Crystal & Symmetry & System & Theory & Remark & E$_{surf}$ [J m-2] \\
\hline
tetragonal YMnAs$_{2}$(1 0 0) surface & P4/nmm, #129 & thickness t = 3.9 Å & MACE-MPA-0 (machine-learned potential) & - & 1.01 \\
CrVO$_{4}$-III(1 1 0) surface & - & thickness t = 9.2 Å & PBE & doubtful: it includes the strain energy of another functional's geometry & 1.42 \\
huanzalaite (MgWO$_{4}$) & - & (0 0 1) face, thickness t = 5.0 Å & PET-OMAD-S (machine-learned potential) & - & 0.92 \\
orthorhombic FeNiB$_{2}$(1 0 0) surface & Pmn2$_{1}$, #31 & thickness t = 7.7 Å & PET-OMat-S (machine-learned potential) & - & 2.78 \\
tetragonal BaO2 & I4/mmm & (001) surface, 10.4 Å film & PW91 & - & 0.27 \\
tetragonal SrSnP(1 0 0) surface & P4/nmm, #129 & thickness t = 8.6 Å & PET-OMAD-S (machine-learned potential) & - & 0.70 \\
half-Heusler ScNiSb & F-43m & (110) surface, 14.9 Å film & PBEsol & - & 1.60 \\
HfSiC2 & R3m & (11-20) surface, 6.6 Å film & WC & doubtful: it includes the strain energy of another functional's geometry & 1.84 \\
C49 ZrSi$_{2}$(0 0 1) surface & - & thickness t = 7.4 Å & SevenNet-0 (machine-learned potential) & - & 1.72 \\
B2 ScAg & Pm-3m & (110) surface, 7.3 Å film & PBE & - & 1.12 \\
monoclinic Al$_{6}$As$_{5}$P(0 1 0) surface & Cm, #8 & thickness t = 12.1 Å & PBE+D3 & doubtful: it includes the strain energy of another functional's geometry & 0.90 \\
orthorhombic HfSiO$_{4}$(1 0 0) surface & Pmn2$_{1}$, #31 & thickness t = 8.9 Å & r2SCAN & doubtful: it includes the strain energy of another functional's geometry & 0.93 \\